Simulation summary

At the transition-state theory on ωB97M-V//r²SCAN+rVV10 (no better than guessing on published processes) level, the initial uptake of (cyclopentadienyl)tris(dimethylamido)hafnium with no inhibitor on Si(110), with one H on each top Si atom versus amorphous SiO2 with 4.1 OH per nm² (precursor at 10 Pa) (remark: r2SCAN+rVV10 missed its lab check on sticking probabilities; first steps on ideal surfaces, not a film's selectivity; one patch of a glass that a learned potential made; the slab has a lower form; this approach missed its lab check on selectivity; uptake on H-terminated Si(110) may be too high) shows a log10 of the uptake rate on H-terminated Si(110) over that on SiO2 (150 °C) of -9.4, a log10 of the uptake rate on H-terminated Si(110) over that on SiO2 (250 °C) of -8.9 and a log10 of the uptake rate on H-terminated Si(110) over that on SiO2 (350 °C) of -8.5.